{"formula": "GeSi4C", "sg": "P3m1", "case": "(11-20) slab, thickness t = 7.3 Å", "xc": "PBE", "remark": "doubtful: it includes the strain energy of another functional's geometry", "E_surf [J m⁻²]": 1.12}
{"formula": "ZrO2", "sg": "P42/nmc", "case": "(1 0 0) slab, thickness t = 5.4 Å", "experiment": "ZrO2 (tetragonal, P42/nmc): mean surface energy 0.9 J/m² (nanostructure, surface enthalpy, nanocrystalline samples, area from XRD crystallite size, oxide melt solution calorimetry)", "xc": "CHGNet 0.3.0 (machine-learned potential)", "E_surf [J m⁻²]": 1.28}
{"formula": "L12 Ag3Mg", "sg": "Pm-3m", "case": "(111) surface, 4.8 Å film", "xc": "PBE", "remark": "doubtful: the k-mesh, or the interpolation on it, may be too coarse", "E_surf [J m⁻²]": 0.72}
{"formula": "Cd2SeTe", "sg": "P3m1", "case": "(11-20) slab, thickness t = 9.1 Å", "xc": "revPBE", "E_surf [J m⁻²]": 0.13}